We ran rev-vdW-DF2 with HSE06 band edges on an interstitial Cu atom in α-TeO2 (chemical potentials referenced to the elemental phases) (remark: a lower state may be missing; not checked against measurements) and found that its formation energy with the Fermi level at midgap is 1.21 eV and its favored charge state for the Fermi level at the gap center is 1 e.
We ran rev-vdW-DF2 with HSE06 band edges on In on Pb's site in tetragonal PbTiO3 [P4mm] (with the pure elements as reservoirs) (remark: not checked against measurements) and found that its formation energy with the Fermi level at midgap is 0.69 eV and its favored charge state for the Fermi level at the gap center is 1 e.